DFT results

compound  system  method  remark  smallest-magnitude principal value of the ⁶⁹Ga hyperfine tensor [MHz]  middle principal value of A(⁶⁹Ga) by magnitude [MHz]  largest-magnitude principal value of the ⁶⁹Ga hyperfine tensor [MHz]
GaN  Ag interstitial, charge +2, spin 1/2, about Cs symmetry, nucleus: Ga with 4 N at 1.90 to 2.01 Å and 1 Ag at 2.57 Å, 2.01 Å from the atom with the most spin, mean of 2 alike  HSE06 hybrid DFT  the isotropic part lacks core polarization  -75.8  -78.3  -81.3